Simulation summary

freestanding corundum-type Ga2O3 (α phase, R-3c) nanosheet with (0001) faces and a thickness of 6 cation layers, indices for (a, b, c) = (5.0, 5.0, 13.4) Å, 2 H2O(ads) per 22 Å² on each side by r2SCAN on r2SCAN+rVV10 geometries (remark: not checked against measurements) → energy relative to the bulk β (C2/m) phase and free H2O at 0 K -61.4 meV per cation, energy of the crystal that it was cut from relative to the bulk β (C2/m) phase 28.6 meV per cation